formula; case; method; remark; result
polar Pca2₁ phase of ZrO2 with 3.12 cat.% Ba and compensating vacancies on 1.56% of O sites; (001) thin film, +2% epitaxial strain, one Zr31BaO63 SQS supercell, lowest unconstrained path found for ferroelectric switching of 32 f.u.; DFT (PBEsol); "not checked against measurements; the path passes a structure below both polar states; its saddle is one of uniform reversal"; barrier height for polarization switching 19.3 meV per formula unit
wurtzite Al0.67Sc0.33N with Be on 8.33% of the cation sites and O on 8.33% of the anion sites; stress-free, one quasi-random Al28Sc16Be4N44O4 cell, uniform polarization reversal through the layered hexagonal structure; DFT (PBEsol); not checked against measurements; "barrier height for polarization switching 58.4 meV per formula unit; relative energy of the reversed state (initial state = 0, dopants not redistributed) 2.7 meV per formula unit; spontaneous polarization Ps (half the switched charge along c) 100.8 μC/cm²"
w-AlN:Sc with Sc at 20.8% of cation sites; zero stress, one Al38Sc10N48 SQS supercell, coherent switching path through the planar layered-hexagonal structure; r2SCAN meta-GGA; not checked against measurements; "barrier height for polarization switching 149.1 meV per formula unit; relative energy of the reversed state (initial state = 0, dopants not redistributed) 2.2 meV per formula unit"
Ce-doped polar orthorhombic HfO2 (Pca2₁) with Ce on 6.25% of cation sites; cell relaxed to zero stress, single Hf30Ce2O64 SQS, lowest-energy polarization inversion path found with no imposed uniformity, 32 f.u.; DFT-LDA; not checked against measurements; barrier height for polarization switching 55.7 meV per formula unit
polar orthorhombic (Pca21) HfO2 with Sr on 3.12% of the cation sites and compensating vacancies on 1.56% of the O sites; (001) film at +1% biaxial strain, one quasi-random Hf31SrO63 cell, lowest unconstrained path found for polarization reversal in 32 formula units; r²SCAN+rVV10; not checked against measurements; barrier height for polarization switching 32.8 meV per formula unit
polar orthorhombic (space group No. 29) Hf0.5Zr0.5O2 co-substituted with Y (6.25% of cation sites) and Ce (3.12% of cation sites) plus compensating O-site vacancies (1.56% of O sites); all stresses relaxed to zero, one SQS model Zr15Hf14Y2CeO63, homogeneous (not domain-wall) switching with polar and spacer layers swapped; r2SCAN meta-GGA; not checked against measurements; "barrier height for polarization switching 43.8 meV per formula unit; relative energy of the reversed state (initial state = 0, dopants not redistributed) 19.3 meV per formula unit; spontaneous polarization Ps (half the switched charge along c) 44.3 μC/cm²"
Ti-doped polar orthorhombic HfO2 (Pca2₁) with Ti on 6.25% of cation sites; film orientation (111), biaxial strain +2%, one Hf30Ti2O64 SQS, switching path: uniform, via tetragonal; r2SCAN meta-GGA; "not checked against measurements; the tetragonal structure is distorted"; "barrier height for polarization switching 59.4 meV per formula unit; relative energy of the reversed state (initial state = 0, dopants not redistributed) 7.6 meV per formula unit; spontaneous polarization Ps (half the switched charge along c) 43.5 μC/cm²"
polar Pca2₁ phase of ZrO2 with 18.8 cat.% Bi and compensating vacancies on 4.69% of O sites; σ = 0, Zr26Bi6O61 SQS (one configuration), homogeneous P reversal through Pbcm, O anions traversing the metal planes; DFT-LDA; "not checked against measurements; a more distorted form of the stress-free polar phase is lower"; "barrier height for polarization switching 142.7 meV per formula unit; relative energy of the reversed state (initial state = 0, dopants not redistributed) 41.0 meV per formula unit; spontaneous polarization Ps (half the switched charge along c) 67.2 μC/cm²"
w-AlN:Dy with Dy at 4.17% of cation sites; cell relaxed to zero stress, single Al46Dy2N48 SQS, lowest-energy polarization inversion path found with no imposed uniformity, 48 f.u.; HSE06 on r²SCAN+rVV10 geometries; not checked against measurements; barrier height for polarization switching 80.6 meV per formula unit
Ce-doped polar orthorhombic ZrO2 (Pca2₁) with Ce on 18.8% of cation sites; cell relaxed to zero stress, single Zr26Ce6O64 SQS, lowest-energy polarization inversion path found with no imposed uniformity, 32 f.u.; DFT-LDA; not checked against measurements; barrier height for polarization switching 1.6 meV per formula unit
6.25% Si-substituted polar orthorhombic HfO2 (Pca21) with layer-by-layer dopant filling of adjacent cation planes normal to b; Hf30Si2O64 cell at zero stress, coherent polarization reversal via the tetragonal structure; r²SCAN+rVV10; "not checked against measurements; the path passes a structure below both polar states"; barrier height for polarization switching 2.1 meV per formula unit
wurtzite Al0.67Sc0.33N co-doped with Ca on 2.08% of cation sites and O on 2.08% of anion sites; cell relaxed to zero stress, single Al31Sc16CaN47O SQS, lowest-energy polarization inversion path found with no imposed uniformity, 48 f.u.; r²SCAN+rVV10; not checked against measurements; barrier height for polarization switching 65.0 meV per formula unit
w-AlN:B with B at 16.7% of cation sites, located in every other (0001) cation plane; mechanically free, Al40B8N48 cell, lowest of the unconstrained pathways found for reversing the polarization of 48 formula units; r²SCAN+rVV10; not checked against measurements; barrier height for polarization switching 80.0 meV per formula unit
Al-doped ferroelectric HfO2 (Pca21, 6.25% cation substitution, 1.56% of O sites vacant for charge compensation) with dopants filling adjacent (001) cation planes one after another; zero stress, Hf30Al2O63 supercell, homogeneous switching via Pbcm with O atoms crossing the cation planes; DFT (PBEsol); not checked against measurements; "barrier height for polarization switching 139.5 meV per formula unit; relative energy of the reversed state (initial state = 0, dopants not redistributed) -0.1 meV per formula unit; spontaneous polarization Ps (half the switched charge along c) 69.6 μC/cm²"
polar Pca2₁ phase of HfO2 with 3.12 cat.% Mg and compensating vacancies on 1.56% of O sites; uniform cation-plane-crossing switching path through Pbcm (oxygen crosses), (001) film, ε_biax = 0%, one quasirandom Hf31MgO63 cell; DFT (PBEsol); not checked against measurements; "barrier height for polarization switching 163.5 meV per formula unit; relative energy of the reversed state (initial state = 0, dopants not redistributed) -0.1 meV per formula unit; spontaneous polarization Ps (half the switched charge along c) 66.5 μC/cm²"
polar Pca2₁ phase of HfO2 with 3.12 cat.% Be and compensating vacancies on 1.56% of O sites; σ = 0, Hf31BeO63 SQS (one configuration), homogeneous P reversal through Pbcm, O anions traversing the metal planes; DFT-LDA; not checked against measurements; "barrier height for polarization switching 159.8 meV per formula unit; relative energy of the reversed state (initial state = 0, dopants not redistributed) 11.7 meV per formula unit; spontaneous polarization Ps (half the switched charge along c) 69.9 μC/cm²"
50% Zr-substituted polar orthorhombic HfO2 (Pca21) with layer-by-layer dopant filling of adjacent cation planes normal to b; homogeneous switching via polar/spacer layer exchange, stress-free Hf16Zr16O64 cell; HSE06 on r²SCAN+rVV10 geometries; "not checked against measurements; may be too low, as this method's own top may lie elsewhere; another path to the same state is lower"; barrier height for polarization switching 50.3 meV per formula unit
polar orthorhombic (Pca21) Hf0.5Zr0.5O2 with Ge on 6.25% of the cation sites; (001) film at -1% biaxial strain, one quasi-random Hf15Zr15Ge2O64 cell, uniform polarization reversal with the polar and spacer layers swapping roles; r2SCAN meta-GGA; not checked against measurements; "barrier height for polarization switching 35.2 meV per formula unit; relative energy of the reversed state (initial state = 0, dopants not redistributed) 0.1 meV per formula unit; spontaneous polarization Ps (half the switched charge along c) 45.7 μC/cm²"
polar orthorhombic (Pca21) ZrO2 with Ge on 6.25% of the cation sites; (001) film at -3% biaxial strain, one quasi-random Zr30Ge2O64 cell, lowest unconstrained path found for polarization reversal in 32 formula units; DFT-LDA; "not checked against measurements; the path passes a structure below both polar states"; barrier height for polarization switching 6.0 meV per formula unit
Nb-doped polar orthorhombic (Pca2_1) ZrO2 with Nb on 12.5% of the cation sites and compensating vacancies on 3.12% of the cation sites; cell relaxed to zero stress, single Zr27Nb4O64 SQS, lowest-energy polarization inversion path found with no imposed uniformity, 32 f.u.; DFT (PBEsol); not checked against measurements; barrier height for polarization switching 29.8 meV per formula unit
w-AlN:Sc with Sc at 25% of cation sites; (0001) thin film, +3% epitaxial strain, one Al36Sc12N48 SQS supercell, lowest unconstrained path found for ferroelectric switching of 48 f.u.; DFT-LDA; not checked against measurements; barrier height for polarization switching 48.8 meV per formula unit
polar o-HfO2 co-doped with cation-site Ta (3.12%) and anion-site N (1.56%); cell relaxed to zero stress, single Hf31TaO63N SQS, lowest-energy polarization inversion path found with no imposed uniformity, 32 f.u.; r2SCAN meta-GGA; not checked against measurements; barrier height for polarization switching 64.4 meV per formula unit
wurtzite GaN co-doped with Ca (4.17% of cation sites) and Nb (2.08% of cation sites); cell relaxed to zero stress, single Ga45Ca2NbN48 SQS, lowest-energy polarization inversion path found with no imposed uniformity, 48 f.u.; DFT-LDA; not checked against measurements; barrier height for polarization switching 110.0 meV per formula unit
polar Pca2₁ phase of ZrO2 with 6.25 cat.% Y and compensating vacancies on 1.56% of O sites; uniform cation-plane-crossing switching path through Pbcm (oxygen crosses), (001) film, ε_biax = +1%, one quasirandom Zr30Y2O63 cell; DFT (PBEsol); not checked against measurements; "barrier height for polarization switching 140.5 meV per formula unit; relative energy of the reversed state (initial state = 0, dopants not redistributed) 2.6 meV per formula unit; spontaneous polarization Ps (half the switched charge along c) 67.3 μC/cm²"